| formula | symmetry | system | theory | remark | result |
|---|---|---|---|---|---|
| reaction MoH2(cyclo[CCHCHCHCH])(Cp)* → MoH2(Cp)* + cyclo[CCHCHCHCH]* on Mo(321) | - | - | rev-vdW-DF2 | - | stretched Mo-C bond length in the TS geometry (bond breaking) 2.75 Å; absolute value of the transition-state imaginary frequency, frozen slab 115 cm^-1; net Bader charge of the adsorbate at the transition state -2.47 e; change in forward activation energy on including zero-point energy -0.03 eV |
| a-SiO2 (4.1 OH/nm²) | - | MoO2Cl2 adsorbed on a full inhibitor layer of (diethylamino)trimethylsilane (bound by SiMe3(NEt2) + H* → SiC3H9* + C4H11N; 2.8 per nm²), A = 1.45 nm², P = 10 Pa | transition-state theory on r2SCAN+rVV10 | not checked against measurements; one patch of a glass that a learned potential made; the slab has a lower form; with estimated vibrations | log10 of the equilibrium fractional coverage of the molecular (non-dissociated) precursor state at 400 °C, ignoring its reactions -9.9 |
| a-SiN:H ([H] = 20 at.%, cell composition Si44N62H26) | - | one CH4 molecule, energetically preferred site in one glass model, centered 2.72 Å from the nearest atom of the unperturbed network, closest approach H–H at 2.21 Å | r2SCAN+rVV10 | not checked against measurements; the glass is a bond-switching model | insertion energy (from the gas phase, negative when bound) -0.44 eV; solution-energy zero-point correction ΔE_ZPE 0.03 eV |
| HF attack on a Sn(OH)2F-OSn(OH)3 cluster representing SnO2 with Sn–O bond rupture in aqueous medium | - | explicit solvation by 3 further H2O, 1 mol dm⁻³ etchant, mechanism in which the metal first coordinates the new ligand | ωB97M-V/C-PCM//B3LYP-D4 | this method missed its lab check; no saddle was found, so a constrained structure stands in for it; includes the metal's uptake of water; the metal may hold too few waters; forms with a further bridge, which can be much lower, were left out | G_rel(TS2) at 25 °C (Sn–O bond rupture, isolated reactants = 0) -58.9 kJ mol⁻¹ |
| In-doped wurtzite AlN with In on 33.3% of cation sites | - | uniform switching path through layered-hexagonal, (0001) film, ε_biax = +1%, one quasirandom Al32In16N48 cell | r2SCAN+rVV10 | - | average anion displacement relative to the cations 1.217 Å; average dynamical charge per anion along the switching path -3.00 e |
| gaseous W(C2Me2)(CO)4 | - | name: (2-butyne)tetracarbonyltungsten | ωB97X-D3(BJ) | - | net Hirshfeld charge on the W atom 0.13 e; Hirshfeld charge on the 2-butyne ligand -0.03 e; algebraically smallest Hirshfeld charge of an individual carbon monoxide ligand -0.07 e; most positive Hirshfeld charge on a single CO ligand 0.02 e |
| TiO2 in the rutile structure | - | (100) film strained 50% of the way to the lattice of IrO2, space group Pnn2, the ideal rutile cell's axes | PBEsol | not checked against measurements; functionals give different space groups; the cell is polar, so this may be a frozen ferroelectric's response; undoped rutile TiO2 comes out much too soft | formal-charge ionic polarization 29.8 μC cm⁻² |
| an isolated pair of neutral Ar and Cu atoms | - | lowest electronic state found, relative to the separate atoms | scalar-relativistic LDA | not checked against measurements | interatomic potential energy U(r) at r = 0.2 Å 9804.8 eV; interatomic potential energy U(r) at r = 0.25 Å 6084.2 eV; interatomic potential energy U(r) at r = 0.3 Å 3914.5 eV; interatomic potential energy U(r) at r = 0.35 Å 2626.5 eV; interatomic potential energy U(r) at r = 0.4 Å 1840.8 eV; interatomic potential energy U(r) at r = 0.45 Å 1341.4 eV |
| Ta((CH3)3CN)(HN(CH3)2)(NH2) adsorbed on N-terminated ε-TaN(10-11) | - | - | r2SCAN+rVV10//rev-vdW-DF2 | the same calculation in rev-vdW-DF2 missed its lab check | formation energy referenced to solid Ta and gas-phase CH4, NH3 and H2 0.36 eV |
| fluorinated wurtzite ZnO(10-10), with 11.9 F per nm² | - | ligand transfer F* + GaCl3 → Cl* + GaFCl2, which hands Cl to a top Zn atom (originally bonded to 4 F and 1 O), 1.34 nm² cell | HSE06-D3(BJ)//r2SCAN+rVV10 | not checked against measurements; a surface atom is also pulled from its site; other bonds change too; the product has a lower form; the surface is metastable, as it has a lower form | E_rxn, isolated reactants to isolated products 1.23 eV; desorption energy of the volatile product 2.50 eV |
| zinc-blende GaP | F-43m | As migration by the interstitial mechanism, path: the lowest for long-range travel, charge -1 | HSE06 | a rival form or path lies close; not checked against measurements | lowest principal component of the activation elastic dipole tensor, transition state minus the orientation average of the ground state (positive if the crystal expands) -9.5 eV; ΔP2 (ΔP1 ≤ ΔP2 ≤ ΔP3), principal values of the saddle-point elastic dipole minus the orientation-averaged ground-state dipole, positive = expansive 4.1 eV; maximum eigenvalue of the elastic dipole difference P_saddle − ⟨Pgs⟩, with ⟨ ⟩ the average over orientations (positive = expansive) 4.6 eV |
| NO/a-InGaZnO4, clean amorphous surface | - | associative (non-dissociative) adsorption at 0.86 nm⁻² | ωB97M-V//r2SCAN+rVV10 | not checked against measurements; one small patch, and a learned potential made the glass; a bond of the surface opens | adsorption energy, negative when adsorption is favourable -0.27 eV |
| Al0.67Sc0.33N:Y (8.33 cat%), layered hexagonal structure with the layers fixed flat | - | in-plane cell vectors of the wurtzite phase's (0001) plane scaled by +3% biaxial strain, one special quasi-random Al28Sc16Y4N48 cell | r2SCAN+rVV10 | not checked against measurements | lattice constant a 3.426 Å; cell length c 4.442 Å |
| *CHCCHO + *O → *CHCCO + *OH on Cu(111) | - | - | r2SCAN+rVV10//rev-vdW-DF2 | not checked against measurements | energy change of the surface reaction, each species adsorbed on its own -0.17 eV |
| •Si≡Si_3 centre near the interface of Si(001)/SiO2/Al:HfO2 | - | top interface SiO2/Si(001), no. 1, 0.7 Å on the Si side | HSE06 | one site in one model | total spin magnetic moment (q = 0) 1 μ_B; d_min of the Si atom (bond to Si, q = 0) 2.321 Å; IAO partial charge on Si (charge state 0) -0.04 e; highest Hirshfeld atomic spin density, on Si, q = 0 0.56 μ_B |
| 4H-silicon carbide | - | N_i–As_Si center, 4H polytype, charge +1, spin 1/2, on the quasi-cubic site of Si, about C1 symmetry, nucleus: N with 1 C at 1.35 Å and 2 Si at 1.70 to 1.72 Å, part of the defect, 1.35 Å from the atom with the most spin | HSE06 | - | smallest-magnitude principal value of the ¹⁴N hyperfine tensor -7.11 MHz; intermediate-magnitude principal value of the ¹⁴N hyperfine tensor -7.44 MHz; ¹⁴N HFC tensor principal value of greatest magnitude 7.87 MHz; core contribution to A_iso(¹⁴N) -3.96 MHz |
| In/Ta co-substituted anatase TiO2 with 2 In and 2 Ta on the Ti sublattice per 8 f.u. | - | lowest-energy arrangement identified, zero stress, space group P-1, ideal anatase setting with a ≤ b, monodomain, clamped (constant-strain) response at 0 K | PBEsol | the same calculation in r2SCAN+rVV10 missed its lab check | Tr(ε_static)/3 35.8; static εr (E ∥ a) 37.4; static dielectric constant along b 51.8; εc(0) 18.2 |
| O interstitial in amorphous In2O3 | - | peroxide dumbbell when relaxed at charge 0, O–In bonds of 2.16/2.22 Å at one end and 2.11/2.33/2.53 Å at the other | DD-PBE0 | a learned potential made the glass; not checked against measurements, and a related check on crystals missed; a single hole may be bound too weakly; one site in one model | transition level ε(−1/0) measured down from the CBM 0.21 eV; transition level ε(−2/−1) measured down from the CBM 0.93 eV; transition level ε(−1/0) measured from the VBM 2.45 eV; transition level ε(−2/−1) measured from the VBM 1.73 eV |
| F in an interstitial site at the Si-terminated CoSi2(111)–Ru(0001) coincidence boundary | - | solute coverage 1 atom per 0.86 nm², 7:13 coincidence cell, 5.2° rotation, Ru strained 2% and 2% | r2SCAN | not checked against measurements; an idealized interface, with no sites tried inside the Ru; the conductor would break within itself first | bulk-to-free-surface segregation energy of an interstitial solute, bulk CoSi2 to CoSi2 fracture surface (negative ⇒ segregation favoured) -4.37 eV |
| gas-phase dissociation GaMe2F → GaMe2 + F | - | - | B2GP-PLYP-D3(BJ)//ωB97X-D3(BJ) | not checked against measurements | bond dissociation energy at 0 K 5.83 eV |
| non-crystalline In–Ga–Zn oxide with [In]:[Ga]:[Zn] = 5:1:6 | - | O atom (neighbours Ga at 1.87 Å (which has 4 O), Zn at 2.06 Å (4 O), In at 2.16 Å (6 O), In at 2.26 Å (5 O)), melt-quench model no. 2, without defects | r2SCAN | not checked against measurements; a learned potential made the glass | initial-state O 1s binding energy relative to the average for oxygen in the defect-free film -0.15 eV |
| amorphous MoO3, OH coverage 4.1 nm⁻² (native MoOx model) | - | reaction MoCl5 → MoCl4* + Cl* at a full inhibitor layer of 3-hexyne (bound by hexyne + H* → C6H11*; 2.7 per nm²), A = 1.46 nm², P = 10 Pa | transition-state theory on HSE06-D3(BJ)//r2SCAN+rVV10 | not checked against measurements; an unconfirmed saddle; its electronic state is in doubt; may be too low, as electrons probably enter the slab's coarsely sampled conduction band; one patch of a glass that a learned potential made; with estimated vibrations | log10 of forward reaction events per site per second at 400 °C, disregarding the reverse reaction 4.0 |
| layered hexagonal (held flat) GaN with In on 8.33% of the cation sites | - | stress-free, one quasi-random Ga44In4N48 cell | r2SCAN+rVV10 | - | ECN of Ga 3.5; mean bond length at Ga sites 1.938 Å; ECN of In 4.3; mean bond length at In sites 2.141 Å; ECN of N 3.4; mean bond length at N sites 1.947 Å |
| Nd-doped wurtzite AlN with Nd on 33.3% of cation sites | - | σ = 0, single SQS configuration, Al32Nd16N48 | r2SCAN | the same calculation in r2SCAN+rVV10 missed its lab check | high-frequency relative permittivity ε∞ perpendicular to c 5.76; ε∞ parallel to c 5.74 |